{"formula": "TiGeSi₂O₈", "sg": "P3m1", "case": "fixed ZrGeSi₂O₈ cell", "xc": "DFT (r2SCAN)", "electron effective mass m* [m_0]": 3.98}
{"formula": "NaGe₃P₃", "sg": "Pmc2₁", "case": "-2% biaxial strain parallel to (001)", "xc": "DFT (PBE)", "electron effective mass m* [m_0]": 0.38}